With transition-state theory on rev-vdW-DF2//r2SCAN+rVV10, we obtain for the reaction O-H* + HfCp(NMe2)3 → O-Hf(C5H5)(NMe2)2* + HNMe2 (HfCp(NMe2)3 = (cyclopentadienyl)tris(dimethylamido)hafnium) at a full inhibitor layer of hexafluoroacetylacetone (enol) (bound by Hhfac + OH* → C5HO2F6* + H2O; 2.5 per nm²), less one molecule per cell, on amorphous HfO2 with 6.7 OH per nm² (1.19 nm² cell, gas at 10 Pa) (remark: not checked against measurements; from a constrained structure, not a true saddle; one patch of a glass that a learned potential made; the reference layer relaxed to a lower form; with estimated vibrations) a log10 of the net rate per site in s⁻¹, ignoring competing reactions (150 °C) of -11.5, a log10 of the net rate per site in s⁻¹, ignoring competing reactions (250 °C) of -10.7 and a log10 of the net rate per site in s⁻¹, ignoring competing reactions (350 °C) of -10.1.

Calculations on gaseous Ti(NMe2)2 (name: bis(dimethylamido)titanium) with B2GP-PLYP-D3(BJ)//ωB97X-D3(BJ) (remark: not checked against measurements; spin-contaminated) yield an adiabatic electron affinity of 0.18 eV and an anion vertical detachment energy of 0.21 eV.

With PBEsol with a finer k-mesh on r2SCAN+rVV10 geometries, we obtain for a shorted capacitor of polar (Pca21) Hf0.5Zr0.5O2 (001) between Ti-ended TiN(111) electrodes (8 cation planes thick, ordered alloy, rock-salt TiN strained to fit the film, abrupt single-domain model, polarization counted from cubic fluorite, polarized from bottom to top, with one O moved from the film's outermost layer into the electrode at the bottom interface, one per 79 Å², neutral cell) (remark: not checked against measurements; an electrode reconstructed; the vacancy moved or changed its form; the defect is spread over several sites; an unfinished lab check has two electrodes in the wrong order; the film became distorted at an interface) an energy to move that O into the electrode of 0.45 eV.

Calculations on a Co atom (bonded to 5 C and Co; one of 2 alike) of gaseous dicobalt hexacarbonyl tert-butylacetylene (CCTBA) (one molecule in free space) with RPBE ΔSCF on r2SCAN+rVV10 geometries (remark: its calibration, in a metal, may not carry over; less sure for a transition metal in a compound) yield a core-level Co 2p3/2 binding energy (from the vacuum level, calibrated to one measured line) of 786.71 eV.

With r2SCAN+rVV10, we obtain for wurtzite GaN alloyed with Zn and Hf at 4.17% and 4.17% of the cation sites, respectively (cell and ions relaxed to zero stress, single Ga44Zn2Hf2N48 SQS cell) (remark: not checked against measurements) an electromechanical coupling kt² of 2.1 %.

With r2SCAN+rVV10, we obtain for an inhibitor layer of ethanethiol (bound by EtSH → C2H5S* + ½ H2) on clean Cu(111) surface (1.48 nm² supercell, coverage of 0.7 molecules/nm²) a work function of 4.55 eV.

Calculations on the etch step (*O)SiF3 + HF(g) + HF(g) → *OH + HF(g) + SiF4(g) (HF breaking the last Si-O back bond, with a second HF as the proton's relay; once the site has reacted with 2 HF) on amorphous SiO2 slab with an areal density of 4.1 OH per nm² (starting geometry around one Si atom: Si-F bonds of 1.57, 1.57 and 1.57 Å, Si-O bond of 1.59 Å, in a cell of 1.45 nm²) with ωB97M-V//r2SCAN+rVV10 with a CCSD(T) cluster correction (remark: r2SCAN+rVV10 missed its lab check on barriers; a higher saddle may lie on the way; a lower path may exist; one patch of a glass that a learned potential made; one site of one small amorphous model; the surface is metastable, as it has a lower form) yield an activation barrier (from the adsorbed state) of 1.50 eV, a transition-state energy (relative to the separated reactants) of 0.32 eV, a reverse barrier (from the adsorbed products) of 0.98 eV and an overall barrier (largest rise from any state to a later one, desorption included) of 1.50 eV.

With transition-state theory on rev-vdW-DF2//r2SCAN+rVV10, we obtain for bis(acetylacetonato)dioxomolybdenum adsorbed on bare C54-TiSi2(001) (1.57 nm² cell) (remark: not checked against measurements; includes a rearrangement of the surface; the slab has a lower form) a Arrhenius activation energy of molecular desorption (250 °C) of 4.16 eV, a log10 of the rate constant of molecular desorption in s⁻¹ (150 °C) of -27.2, a log10 of the rate constant of molecular desorption in s⁻¹ (250 °C) of -17.7, a log10 of the rate constant of molecular desorption in s⁻¹ (350 °C) of -11.3 and a log10 of the rate constant of molecular desorption in s⁻¹ (450 °C) of -6.7.

With scalar-relativistic r2SCAN, we obtain for a free pair of neutral yttrium and silver atoms (lowest-energy state found, μ > 0 for Ag(δ+) polarity) a dipole moment (1.3 Å apart) of -6.30 D, a dipole moment (1.4 Å apart) of -5.94 D, a dipole moment (1.5 Å apart) of -3.83 D, a dipole moment (1.6 Å apart) of -3.80 D, a dipole moment (1.8 Å apart) of -1.50 D and a dipole moment (2 Å apart) of -1.32 D.

Calculations on one Ag atom on suspended single-layer h-BN with a 21.8° tilt GB made of 5-7 rings, B-B bonded (transition-state structure for through-plane migration across the sheet) with r2SCAN+rVV10 yield a height above the sheet's mid-plane of -0.33 Å, a Bader charge of Ag of 0.02 e, a Hirshfeld moment of Ag of 0.17 μB, a net spin moment of 1 μB, a shortest Ag-N distance of 2.01 Å and a shortest Ag-B distance of 2.02 Å.

Calculations on interstitial C in beta-Ga2O3 (C2/m) (net spin 0 μB at charge +2 and 1 μB at charge +1) with HSE06 (remark: one charge is never the lowest (negative U); from an extrapolated curve; such values missed their lab check) yield a relaxation energy (charge +1, from the geometry of charge +2) of 1.46 eV and a Huang Rhys factor (charge +1, from the geometry of charge +2) of 32.

Calculations on a surface Zr atom (bonded to 8 O; 1.6 Å below the adsorbate-free surface's top heavy atom) beside reacted acetylacetone (enol) (split into C5H7O2 (on Zr) and H (on O)) on (-111)-oriented monoclinic ZrO2 after surface hydroxylation (4.5 × 10¹⁴ OH/cm² in bridging sites) (0.75 nm⁻² coverage) with HSE06 ΔSCF on r2SCAN+rVV10 geometries (remark: its lab check passed, but had no case like this; other products may be lower; less sure for a transition metal in a compound) yield a core-level Zr 3d5/2 binding-energy shift (relative to the substrate's own line) of 0.35 eV.